First-principles data

Compound & Space group & Theory & Theoretical band gap [eV] \\
\hline
NaY$_2$OF$_5$ & No. 156 & r²SCAN & 6.47 \\
CsSrHf$_6$N$_9$ & No. 149 & r²SCAN & 1.74 \\